DFT results

Crystal	System	Method	Remark	Ga 2p initial-state shift with respect to the average binding energy in the interior of the GaN without the defect [eV]	Screening contribution to the Ga 2p core-level shift, referenced to the average inside the GaN without the defect [eV]
SiO2/GaN stack with interfaces on the polar GaN faces	Ga atom (bonded to 2 O at 1.78 to 2.04 Å and 2 N at 1.91 to 1.92 Å; 2.0 Å from the defect's centre; 0.7 Å into the GaN from the interface at the Ga face (0001) of GaN) at an N vacancy (charge 0; spin moment 1 μB; 1.3 Å into the GaN from the interface at the Ga face (0001) of GaN) in a stack	PBEsol ΔSCF on HSE06 geometries	atoms' shifts narrowly missed their lab check; one small model of the interface; atoms move off their sites	-0.19	0.35